DFT results

AgCu6 (space group Immm), (110) surface, 8.4 Å film
functional: EAM (force field)
surface energy σ: 1.36 J m-2

La2Cu2O5(100) slab (space group Pbam), t_film = 8.1 Å
functional: r2SCAN
surface energy σ: 1.65 J m-2

V3Ru2Ga2(10-11) slab (space group R-3m), t_film = 3.6 Å
functional: TM
remark: doubtful: it includes the strain energy of another functional's geometry
surface energy σ: 3.15 J m-2

LaPtGa3 (space group I4mm), (100) surface, 10.8 Å film
functional: BEEF-vdW
remark: doubtful: it includes the strain energy of another functional's geometry
surface energy σ: 1.02 J m-2